4H-SiC, started as P63mc | PET-OMAD-S (machine-learned potential) | energy relative to the R3m structure 0.53 meV/atom
ScCd2AsO6 (P4/mmm) | PW91 (remark: doubtful: it includes the strain energy of another functional's geometry) | formation energy -1.42 eV per atom
CoZnSn8 (C222) | DFT-PBE | volume 24.5 Å³ per atom
PtNiGeSi (Pmn21), +2.4% biaxial strain in the (001) plane | DFT-PBEsol | longest distance from Ni to its first shell of neighbours 3.105 Å | strain normal to the (001) plane -2.526 %